Simulation summary

According to r2SCAN+rVV10, Ta(NtBu)(NEt2)3 adsorbed on bare α-Al2O3(0001) (adsorbed without dissociation, 0.73/nm²) (remark: partly dissociated, with a bond stretched by over 18%) has a shortest interfacial Ta-O bond, adsorbate Ta to substrate O of 2.18 Å, a shortest interfacial N-Al bond, adsorbate N to substrate Al of 1.88 Å, a largest Δr(Ta–N) upon adsorption of 0.371 Å, a largest Δr(C–N) upon adsorption of 0.037 Å and a largest Δr(C–H) upon adsorption of 0.017 Å.